LiRuF₆ (P312), +1.2% biaxial strain in the (0001) plane by DFT-HSE06 => theoretical VBM–CBM gap 3.54 eV
β-Si₃N₄, -2.25% uniaxial strain along [11-20], other dimensions held by DFT-PBEsol => theoretical VBM–CBM gap 4.08 eV [expt.: unstrained Si3N4 (amorphous): band gap 5.0 eV (298 K)]
Zn₅S₂SeTe₂ (Cm), -1% biaxial strain in the (001) plane by DFT-PBEsol => theoretical VBM–CBM gap 0.97 eV
Sc2O (P63mc) by MS-PBEl => theoretical VBM–CBM gap 0.00 eV